Simulation summary

## amorphous InGaZnO₄ quenched at 270 K/ps, Ga atom (bonded to 4 O at 1.81 to 1.89 Å), quenched sample no. 7, free of defects
HSE06 on r2SCAN geometries results
remark: such values missed their lab check; a learned potential made the glass
quadrupole coupling C_Q of ⁷¹Ga: 17.2 MHz

## SrNiGe in Pnma, #62, r2SCAN-relaxed structure, b < a < c
r2SCAN + Boltzmann transport with a constant mean free path results
remark: not checked against measurements
transverse orbital magnetoresistance Δρ/ρ (averaged over three axes, with field times mean free path at 100 T nm): 0.88 %
transverse orbital magnetoresistance Δρ/ρ (averaged over three axes, with field times mean free path at 1000 T nm): 39 %
longitudinal orbital magnetoresistance Δρ/ρ (averaged over three axes, with field times mean free path at 100 T nm): 0.48 %
longitudinal orbital magnetoresistance Δρ/ρ (averaged over three axes, with field times mean free path at 1000 T nm): 18 %

## ytterbium-doped Hf₀.₅Zr₀.₅O₂, monoclinic P21/c polymorph, 18.8% cation-site substitution, 4.69% of O sites vacant as compensation, cell and ions relaxed to zero stress, single Hf₁₃Zr₁₃Yb₆O₆₁ SQS cell
r2SCAN meta-GGA results
remark: not checked against measurements; the monoclinic phase is strongly distorted
shortest edge of the pseudocubic cell: 5.194 Å
middle edge of the pseudocubic cell: 5.200 Å
longest edge of the pseudocubic cell: 5.339 Å

## N absorbed interstitially just under the (110) surface of Rh, most stable subsurface site at depths of 2.15 to 4.3 Å, 1.6 N per nm²
rev-vdW-DF2 results
height of N above the clean surface's top atoms: -3.87 Å
distance from N to the nearest Rh: 1.99 Å
Bader charge of N: -0.83 e

## amorphous SiO2 with 4.1 OH per nm², reaction pyrrole → NC4H4* + H* (by N-H scission, opening one of the surface's Si-O bonds), 1.45 nm² cell, gas at 10 Pa
transition-state theory on rev-vdW-DF2//r2SCAN+rVV10 results
remark: this method missed its lab check on sticking probabilities; one patch of a glass that a learned potential made; the adsorbed and transition states count from slightly different forms of the surface; the product can fall back, so it assumes a further step that takes 1 s; the slab has a lower form; with estimated vibrations
log10 of the net rate per site in s⁻¹, ignoring competing reactions (150 °C): -15.1
log10 of the net rate per site in s⁻¹, ignoring competing reactions (250 °C): -14.2
log10 of the net rate per site in s⁻¹, ignoring competing reactions (350 °C): -14.1
log10 of the net rate per site in s⁻¹, ignoring competing reactions (450 °C): -14.1

## H + Cl system (two neutral atoms in free space), head-on approach along the lowest potential curve found, at the stated c.m. energy
scalar-relativistic r2SCAN results
remark: not checked against measurements
distance of closest approach (at 1000 eV): 0.1215 Å
distance of closest approach (at 3000 eV): 0.0567 Å

## beta-silicon nitride in P6₃/m, #176, Ge-for-Si substitution adjacent to a N-site vacancy (GeSi–VN), charge 0, spin 1/2, on the N site with 3 Si at a mean 1.73 Å, about Cs symmetry, nucleus: N with 3 Si at 1.72 to 1.73 Å, 1.72 Å from the atom with the most spin, mean of 2 alike
r2SCAN on HSE06 geometries results
remark: in a test radical the isotropic part was over 25% off the all-electron value
isotropic ¹⁴N hyperfine coupling a: 15.1 MHz
axial ¹⁴N hyperfine coupling b (A∥ = a + 2b): 2.29 MHz

## one Sr atom on free-standing monolayer h-BN with a single B vacancy whose 3 rim atoms are replaced by O, at the transition state for passing through
r2SCAN+rVV10 results
shortest Sr-N distance: 2.67 Å
deformation energy of the sheet: 8.82 eV